Calculated properties

Cu2O(100) with 5.6 bridging OH per nm² (a model of copper's native oxide) versus amorphous SiO2 with 4.1 OH per nm², initial uptake of tricarbonyl(trimethylenemethane)ruthenium after the inhibitor acetylacetone (enol) (100 Pa; a full layer wherever it stays), precursor at 10 Pa by transition-state theory on r²SCAN+rVV10 (no better than guessing on published processes) (remark: this method missed its lab check on sticking probabilities; first steps on ideal surfaces, not a film's selectivity; one patch of a glass that a learned potential made; the limits are for a further step that takes 1 s or no time; the reference surface relaxed to a lower form; the slab has a lower form; this approach missed its lab check on selectivity; uptake on oxidised Cu is rough) -> lower bound of log10 of the oxidized-Cu-to-SiO2 uptake-rate ratio at 250 °C -15.8, lower bound of log10 of the oxidized-Cu-to-SiO2 uptake-rate ratio at 350 °C -13.2, upper bound on log10(r_ox-Cu/r_SiO2) at 250 °C -14.3, upper bound on log10(r_ox-Cu/r_SiO2) at 350 °C -9.9